{"compound": "monoclinic Sm2Cr2C3(100) surface", "space_group": "C2/m, no. 12", "system": "terminated by C over Sm", "method": "DFT (r2SCAN)", "work function [eV]": 3.99}